| crystal | case | theory | remark | mean length of the Si-O bonds to the surface [Å] | mean Bader charge of a molecule's largest adsorbed fragment [e] | change in the cell's dipole moment from the uninhibited surface (positive if its positive end points outward) [e Å] |
|---|---|---|---|---|---|---|
| a-SiO2 with an OH site density of 4.1 sites/nm² | full inhibitor layer of (dimethylamino)dimethyl(octyl)silane (bound by SiMe2(nOct)(NMe2) + H* → SiC10H23* + C2H7N), 1.45 nm² cell, 2.8 molecules per nm² | r²SCAN+rVV10 | one patch of a glass that a learned potential made; the slab has a lower form | 1.67 | 0.87 | 0.65 |